Sn3Si6C (space group Imm2) was studied in optB86b-vdW, where its computed Eg equals 0.00 eV.
Hf substituting for Nb (next to 8 Nb) in Nb3Ru (space group Fm-3m) (1 in 24) was studied in r²SCAN (remark: doubtful: the k-mesh, or the interpolation on it, may be too coarse), where its near-Fermi-level density of states (DOS, window half-width ≈ 0.4 eV) equals 0.616 states/eV per atom.
Within r²SCAN, an Ag-for-Pt substitution (10-fold site) in YScPt2 (space group P21/m) (sublattice concentration 1/16) is found to have a ΔE_sub of 2.06 eV.
Within r²SCAN, a B-for-C substitution in HgCoC4N4Se4 (space group I-4) (dopant: B, 12.5%) is found to have a lattice parameter along the a axis of 11.26 Å, a c of 4.906 Å, an average distance from the dopant site to its nearest neighbor of 1.292 Å and a volumetric strain based on volume per atom of 0.444 %.
Within HSE12, C substituting for B in IrB (space group P-6m2) (1 in 18) is found to have a near-Fermi-level density of states (DOS, window half-width ≈ 0.4 eV) of 0.231 states/eV per atom.
SmMnSi (space group P4/nmm) was studied in TM, where its near-Fermi-level density of states (DOS, window half-width ≈ 0.2 eV) equals 2.264 states/eV per atom, its spin polarisation of the electronic states near the Fermi level equals 53.28 % and its largest atomic spin magnetic moment equals 5.404 Bohr magnetons.
Within DD-r²SCANH, a neutral In-on-Al antisite defect in ordered In0.2Ga0.4Al0.4N (space group Imm2) (simulation box of 30 atoms) is found to have a computed maximum gap around the Fermi energy of 3.420 eV and a computed E_LUMO − E_HOMO of 3.420 eV.
Rb2CuCl2Br2 (001) (space group Cmce) (film thickness 10.7 Å) was studied in PBEsol, where its E_vac − E_CBM equals 5.54 eV.
Se substituting for Te (site 3 of 8) in HfZr2PtTe8 (space group P3m1) (1 in 32) was studied in r²SCAN+D3(BJ), where its near-Fermi-level density of states (DOS, window half-width ≈ 0.4 eV) equals 0.230 states/eV per atom.
AuCu2 (110) (space group I4/mmm) (film thickness 8.6 Å) was studied in PBEsol, where its near-Fermi-level density of states (DOS, window half-width ≈ 0.2 eV) equals 0.314 states/eV per atom.
Within r²SCAN+rVV10, CoCrAs2 (100) (space group Pmn21) (film thickness 6.9 Å) is found to have a work function of 4.82 eV.
MgZrSn (100) (space group P4/nmm) (film thickness 10.2 Å) was studied in r²SCAN+rVV10, where its surface energy equals 1.49 J/m2.
Within r²SCAN, CaHgO2 (11-20) (space group P63/mmc) (film thickness 5.3 Å) is found to have an average nearest-neighbour interatomic distance of 2.036 Å, a geometric slab thickness excluding atomic radii of 3.450 Å and a smallest interatomic separation of 1.959 Å.
Within HSE06, LuSi2NbO8 (space group I-4) is found to have a computed maximum gap around the Fermi energy of 4.255 eV and a computed E_LUMO − E_HOMO of 4.255 eV.
VCd3Ga3 (space group R-3m) was studied in HSEsol, where its near-Fermi-level density of states (DOS, window half-width ≈ 0.4 eV) equals 0.297 states/eV per atom, its G_VRH equals 47.83 GPa, its VRH Young's modulus equals 122.7 GPa, its stiffness matrix element C11 equals 192.0 GPa, its stiffness matrix element C12 equals 67.13 GPa and its stiffness matrix element C13 equals 47.20 GPa.
Within AM05, Mn4Co5Ni (space group P4/mmm) (remark: doubtful: it includes the strain energy of another functional's geometry) is found to have a ΔHf of 0.13 eV per atom.
Within PBEsol, Sc4Pd2AgIn (space group R-3m) (remark: without LO-TO splitting) is found to have an ω_max(Γ) of 223 1/cm.
Within optPBE-vdW, Fe4Co3 (001) (space group I4/mmm) (film thickness 9.8 Å) is found to have a total magnetic moment per atom of 2.37 μB/atom.
A neutral vanadium-on-Mn antisite defect in ZrVMn4 (space group F-43m) (pure-element reservoirs, 24-atom supercell) was studied in PBEsol, where its formation energy equals 0.06 eV.
A neutral interstitial O atom in FeCo14Ge (space group P4/mmm) (simulation box of 32 atoms) was studied in HSE06, where its total spin moment ms of the cell equals 56.45 Bohr magnetons and its largest atomic spin magnetic moment equals 3.298 Bohr magnetons.
Within HSE06, a neutral Ga-on-Zn antisite defect in LiZn2GaSe4 (space group I-42m) (pure-element reservoirs, 40-atom supercell) (remark: doubtful: it includes the strain energy of another functional's geometry) is found to have a formation energy of 1.84 eV.
Ta3Nb2Au (101) (space group P4/mmm) (film thickness 12.6 Å) was studied in r²SCAN-L, where its computed Eg equals 0.00 eV.
Within r²SCAN, Mg4La3 (101) (space group I4/mmm) (film thickness 10.3 Å) is found to have a surface energy of 0.85 J/m2.
Neutral interstitial N in CaGa2SiN4 (space group I-42m) (simulation box of 32 atoms) was studied in GW (G₀W₀@r²SCAN), where its computed maximum gap around the Fermi energy equals 2.188 eV and its computed E_LUMO − E_HOMO equals 2.188 eV.
Within HSE06, a film with its surfaces parallel to the (111) planes of Pt (slab thickness of about 9 Å) is found to have a near-Fermi-level density of states (DOS, window half-width ≈ 0.2 eV) of 1.198 states/eV per atom.
Within HSE06, a neutral interstitial H atom in Ir2Rh9Pt (space group P4/mmm) (pure-element reservoirs, 48-atom supercell) (remark: doubtful: it includes the strain energy of another functional's geometry) is found to have a formation energy of 0.19 eV.
Within r²SCAN, Sc4SiSe3 (100) (space group I4/mmm) (film thickness 13.5 Å) is found to have a work function of 3.23 eV.
Within HSE06, a neutral interstitial N atom in TiAgAl2 (space group I-4m2) (simulation box of 36 atoms) is found to have a near-Fermi-level density of states (DOS, window half-width ≈ 0.4 eV) of 0.577 states/eV per atom.
Within PBEsol, MnPdGa2 (110) (space group P4/mmm) (film thickness 3.9 Å) is found to have an average nearest-neighbour interatomic distance of 2.591 Å, a geometric slab thickness excluding atomic radii of 2.118 Å and a smallest interatomic separation of 2.582 Å.
Within AM05, a W-for-Ta substitution (site 1 of 2) in Ta2TiSiC4 (space group P3m1) (sublattice concentration 1/8) (remark: doubtful: it includes the strain energy of another functional's geometry) is found to have a ΔE_sub of 1.15 eV.
Sc2RuCo (space group P4/mmm) was studied in PBEsol, where its computed Eg equals 0.00 eV.
Within SevenNet-0 (machine-learned potential), La2SnO5 (010) (space group Pbam) (film thickness 9.7 Å) is found to have a surface energy of 1.00 J/m2.